Simulation summary

r²SCAN run on Zr5ScN6 (C2/m, no. 12), Hf at the Zr position (site 3 of 3), 1/15 substitution finished: length of lattice vector a = 5.595 Å, unit cell dimension b = 9.700 Å, unit cell dimension c = 5.587 Å, mean distance between the dopant and its 6 nearest neighbours = 2.250 Å, volume change per atom = -0.202 %
PBEsol run on tetragonal yttrium dicarbide finished: length of lattice vector a = 3.622 Å, unit cell dimension c = 6.154 Å [measured: a = 3.664, c = 6.169 Å (CaC2 type, 297 K, neutron diffraction)]
PBEsol run on Pt3Rh (P4/mmm, no. 123), Pd at the Pt position (site 1 of 2), +2.4% (001) epitaxial strain, dopant fraction 1/24 finished: length of lattice vector a = 3.977 Å, unit cell dimension c = 3.763 Å, mean distance between the dopant and its 12 nearest neighbours = 2.762 Å, volume change per atom = -0.112 %
r²SCAN run on 6H-barium titanate, Hf at the Ti position (site 1 of 2), 1/6 substitution finished: length of lattice vector a = 5.771 Å, unit cell dimension c = 14.10 Å, mean distance between the dopant and its 6 nearest neighbours = 2.077 Å, volume change per atom = 2.599 %
r²SCAN run on hcp cobalt (P63/mmc, no. 194), Li at a substitutional site, 1/36 substitution finished: length of lattice vector a = 2.467 Å, unit cell dimension c = 4.021 Å, mean distance between the dopant and its 12 nearest neighbours = 2.479 Å, volume change per atom = 0.154 %
PBEsol run on Fe4MnB2P (Fmmm, no. 69) finished: length of lattice vector a = 7.650 Å, unit cell dimension b = 7.654 Å, unit cell dimension c = 10.10 Å
r²SCAN run on Hf2Ni2Si3 (P21/m), Ge substituting for Si (3-fold site), 1 in 12 finished: length of lattice vector a = 3.832 Å, unit cell dimension b = 6.382 Å, unit cell dimension c = 8.466 Å, mean distance between the dopant and its 3 nearest neighbours = 2.367 Å, volume change per atom = 0.627 %
r²SCAN run on SC16 gallium arsenide, Sn at the Ga position, 1/32 substitution finished: length of lattice vector a = 6.987 Å, mean distance between the dopant and its 4 nearest neighbours = 2.643 Å, volume change per atom = 1.109 %
r²SCAN run on In3PtSc4 (P4/mmm, no. 123) finished: length of lattice vector a = 3.254 Å, unit cell dimension c = 16.03 Å
PBEsol run on manganese aluminum boride MAB phase (Cmmm, no. 65), Sn at the Al position, 1/5 substitution finished: length of lattice vector a = 2.866 Å, unit cell dimension b = 11.36 Å, unit cell dimension c = 2.813 Å, mean distance between the dopant and its 2 nearest neighbours = 2.428 Å, volume change per atom = 3.712 %
r²SCAN run on Pd5Pt (C2/m, no. 12) finished: length of lattice vector a = 4.794 Å, unit cell dimension b = 8.299 Å, unit cell dimension c = 4.786 Å, volumetric mass density = 13.45 g/cm3, average nearest-neighbour interatomic distance = 2.755 Å, β (conventional cell) = 109.5 degrees
r²SCAN run on rutile VO2 (P42/mnm), Se substituting for O, 12.5% Se finished: length of lattice vector a = 4.992 Å, unit cell dimension c = 2.902 Å, mean distance between the dopant and its 3 nearest neighbours = 2.429 Å, volume change per atom = 21.54 %
r²SCAN run on Sn3Rh6SrAs (P-6m2, no. 187) finished: length of lattice vector a = 7.498 Å, unit cell dimension c = 4.007 Å
r²SCAN run on HfTi2Ag2S6 (P-31m, no. 162), Mg at the Ti position, 25% Mg-doped finished: length of lattice vector a = 6.190 Å, unit cell dimension c = 6.451 Å, mean distance between the dopant and its 6 nearest neighbours = 2.561 Å, volume change per atom = 1.335 %
r²SCAN run on InCuMgTe3 (Cm, no. 8), Ga at the In position, 1/6 substitution finished: length of lattice vector a = 14.76 Å, unit cell dimension b = 4.451 Å, unit cell dimension c = 6.285 Å, mean distance between the dopant and its 4 nearest neighbours = 2.669 Å, volume change per atom = -1.006 %
r²SCAN run on MnCu3Te4 (P-43m) finished: length of lattice vector a = 5.833 Å
PBEsol run on AuLiS2 (C2/m, no. 12) (remark: doubtful) finished: length of lattice vector a = 7.716 Å
r²SCAN run on YBaB12 (Fm-3m, no. 225) finished: length of lattice vector a = 8.347 Å
r²SCAN run on wurtzite gallium phosphide, As at the Ga position, 1/24 substitution finished: length of lattice vector a = 3.856 Å, unit cell dimension c = 6.346 Å, mean distance between the dopant and its 4 nearest neighbours = 2.508 Å, volume change per atom = 0.924 %
PBEsol run on Fe5B2Si (Fmmm, no. 69), Ga at the Si position, 1/4 substitution finished: length of lattice vector a = 7.719 Å, unit cell dimension b = 7.720 Å, unit cell dimension c = 10.13 Å, mean distance between the dopant and its 10 nearest neighbours = 2.415 Å, volume change per atom = 1.033 %
r²SCAN run on L12 SnPt3 (Pm-3m, no. 221), In at the Pt position, 1/24 substitution finished: length of lattice vector a = 4.042 Å, mean distance between the dopant and its 12 nearest neighbours = 2.873 Å, volume change per atom = 1.226 %
r²SCAN run on ordered Sn0.5Ge0.25Si0.25O2 (Imm2, no. 44) finished: length of lattice vector a = 6.420 Å, unit cell dimension b = 6.454 Å, unit cell dimension c = 5.978 Å
r²SCAN run on In2GaAs2Sb (I-4m2) finished: length of lattice vector a = 4.314 Å, unit cell dimension c = 18.44 Å
r²SCAN run on ordered Mg0.5Zn0.5S0.875Se0.125 (P3m1, no. 156), Li at the Zn position (site 4 of 4), 1/12 substitution finished: length of lattice vector a = 3.924 Å, unit cell dimension c = 25.87 Å, mean distance between the dopant and its 4 nearest neighbours = 2.473 Å, volume change per atom = 0.279 %